Simulation summary

According to r2SCAN, Li2MgGeCl6 in R3 has an electron effective mass in the ab plane of 2.0 m0 and an electron effective mass along the c axis of 1.3 m0.

At the r2SCAN level, AgCrHfS4 in P2/m shows a me* along b of 0.27 m0, an electron effective mass along a direction 7° from [101] of 1.3 m0 and an electron effective mass along a direction 10° from [10−1] of 8.4 m0.

According to r2SCAN, ZnGa2SiAs4 in No. 121 has an electron effective mass in the ab plane of 0.15 m0 and an electron effective mass along the c axis of 0.16 m0.

According to r2SCAN, LaAl2B28 in P1 has an electron effective mass m* along a direction tilted 20° from the reciprocal axis b* of 0.40 m0, an electron m* at 11° relative to the a axis of 0.73 m0 and an electron effective mass at 3° from the normal to the ab plane of 3.8 m0.

According to r2SCAN, KAc(CN2)2 in No. 97 has an electron effective mass in the ab plane of 0.74 m0 and an electron effective mass along the c axis of 0.57 m0.

At the r2SCAN level, BaIrF6 in No. 148 shows an electron effective mass in the ab plane of 34 m0 and an electron effective mass along the c axis of 23 m0.

According to r2SCAN, CuNb2O6 in No. 2 has a conduction-band effective mass at 8° to the b direction of 2.6 m0 and a me* (9° from a*) of 28 m0.

At the r2SCAN+rVV10 level, Li2LaYTe4 in No. 10 shows an electron effective mass at 3° from the c axis of 0.43 m0, a me* along b of 0.45 m0 and a me* (3° from a*) of 0.54 m0.

According to r2SCAN+U, Cs2U(PO4)2 in No. 164 has an electron effective mass in the ab plane of 7.7 m0.

At the r2SCAN+rVV10 level, Rb3TbSc2Se6 in No. 12 shows a me* along b of 0.57 m0, an electron m* at 3° relative to the a axis of 0.59 m0 and an electron effective mass at 3° from the normal to the ab plane of 0.93 m0.

According to r2SCAN+rVV10, C16H20FeLiN in No. 2 has a me* (13° from a*) of 6.9 m0, a conduction-band effective mass at 9° to the b direction of 14 m0 and an electron effective mass at 6° from the normal to the ab plane of 24 m0.

At the r2SCAN+rVV10 level, BaAg2PbCl6 in No. 146 shows an electron effective mass in the ab plane of 1.0 m0 and an electron effective mass along the c axis of 1.0 m0.